DFT results

Al2GeS [I-42d], at a pressure of 2 GPa
functional: PBEsol
V/N: 21.3 Å3/atom

Mg2PbS4Sn [P2/m]
functional: PET-OMat-S (machine-learned potential)
V/N: 21.9 Å3/atom

BiLa4SbSe2 [P2/m]
functional: SevenNet-l3i5 (machine-learned potential)
V/N: 32.2 Å3/atom

Au4Bi4Cu [I-42m], at a pressure of 2 GPa
functional: HSE06
V/N: 23.6 Å3/atom